First-principles data

* Ti-Rh-Al compound TiRh2Al8 (Immm), neutral Vac_Rh, 33-atom cell, chemical potentials of the pure elements: DFT (LDA) (remark: doubtful: it includes the strain energy of another functional's geometry) formation enthalpy 3.61 eV
* V-Au-Ga compound V12AuGa3 (Pmmm), neutral Va_V (site 3 of 5), 32-atom cell, chemical potentials of the pure elements: hybrid DFT (HSE06) (remark: doubtful: it includes the strain energy of another functional's geometry) formation enthalpy 2.15 eV